First-principles data

In3Ga3Se4Te2 (space group Cm); r2SCAN+D4; directionally averaged hole effective mass (harmonic mean) 0.273 m₀
Cs2CoS2F (space group P-3m1); hybrid DFT (HSE06) (remark: doubtful); directionally averaged hole effective mass (harmonic mean) 1.521 m₀